Calculated properties

| formula | symmetry | case | theory | remark | result | measured |
|---|---|---|---|---|---|---|
| C3Cr5Mg2 | Pm | - | DFT-r2SCAN | - | mean atomic volume 11.6 Å3/atom | - |
| AlCoO3 | R32 | - | r2SCAN+U | - | calculated energy gap 2.87 eV | - |
| GeN2Na8O3 | P1 | - | DFT-r2SCAN | - | formation energy -0.91 eV/atom | - |
| In3S6Sc | P2_1/m | - | r2SCAN+rVV10 | - | formation energy -1.10 eV/atom | - |
| Ba2WS5 | Pnma | - | r2SCAN+rVV10 | - | calculated energy gap 0.78 eV | - |
| bismuth sesquioxide (Bi2O3) | P2_1/m | - | DFT-r2SCAN | - | crystal density 9.33 g/cm^3; cohesive energy of the solid 3.85 eV/atom | Bi2O3 (P21/c): cohesive energy 3.61 eV per atom (heats of formation); Bi2O3 (monoclinic, P21/c): density 9200 kg/m³, or 9.2 g/cm³ |
| Hg2SiSF6 | Fd-3m | (311) surface | DFT-r2SCAN | perhaps lowered by a distortion | surface energy per unit area 0.27 J/m2 | - |
| YScHfSe5 | C2 | - | r2SCAN+rVV10 | - | formation energy -1.86 eV/atom | - |
| Ti3N | P42/mnm | - | DFT-r2SCAN | - | crystal density 4.71 g/cm^3; cohesive energy of the solid 5.80 eV/atom; DOS at the Fermi level 0.222 per eV per atom | - |
| BiCo3 | P-3 | - | r2SCAN+rVV10 | the magnetic order is undecided | net magnetic moment μ 1.36 μ_B/atom | - |
| Al7La3 | Cmcm | - | DFT-r2SCAN | - | crystal density 4.11 g/cm^3; decomposition energy (negative if stable) 19 meV per atom; cohesive energy of the solid 4.19 eV/atom; DOS at the Fermi level 0.44 per eV per atom | - |
| Be7Cu20O40Zn3 | I-4m2 | - | DFT-HSE06 | - | calculated energy gap 1.60 eV | - |
| Fe2ScSi2Y | P4/nmm | - | DFT-r2SCAN | - | formation energy -0.57 eV/atom | - |
| TaRhGe | Pnma | - | r2SCAN+D4 | - | formation energy -0.59 eV/atom | - |
| FeCoAl2 | Imma | (103) surface | DFT-r2SCAN | - | WF 3.78 eV | - |
| CuZr2MoN4 | P21/m | - | DFT-r2SCAN | - | net magnetic moment μ 0.00 μ_B/atom | - |